Computed values

orthorhombic NbW2MoB4 (niobium tungsten molybdenum boride) (Amm2) by LDA (remark: doubtful: the average over energy may be far from the value at the Fermi level itself, and can even change the other way) => density of states within about 0.4 eV of the Fermi level 0.382 states/eV per atom
CoC4N2H4Cl2 (Cmmm), sheet, 2 layers by r2SCAN+rVV10 => ionization potential 5.26 eV